First-principles data

Calculations on a sheet of La2GeI2 (R-3m) (1 layer) with PBEsol+D3(BJ) yield a theoretical minimum vertical band gap of 0.184 eV.